Calculated properties

| Compound | Case | Theory | Remark | Result |
|---|---|---|---|---|
| N on O's site in amorphous InGaZnO4 of low density (5.24 g/cm³) | at an O site originally bonded to Zn at 2.02 Å, Zn at 2.04 Å, In at 2.22 Å, In at 2.23 Å | HISS | a learned potential made the glass; not checked against measurements, and a related check on crystals missed; a single hole may be bound too weakly; one site in one model | transition level below conduction band (0/-1) 1.55 eV; transition level above valence band (0/-1) 1.99 eV |
| gas-phase reaction InMe2(dmp) + H2O → InMe(OH)(dmp) + CH4 | dmp: 3-dimethylaminopropyl | PBE0-D3(BJ) | not checked against measurements | reaction enthalpy at 298 K -69.5 kJ/mol; reaction entropy at 298 K and 1 bar -12 J/(mol K) |